DFT results

Within HISS, interstitial H near the interface of SiO2 on relaxed Si0.25Ge0.75(001) (1.2 Å into the amorphous SiO2 from interface 2, bonded to 1 Ge at charge +1, bonded to 1 Si at charge -1) (remark: one site in one model; its rebonding leaves an atom further out short of a bond; its depth differs with its charge; the same calculation in HSE06 missed its lab check) is found to have a +1/-1 trap level above the Si₀.₂₅Ge₀.₇₅ valence band edge of 0.35 eV.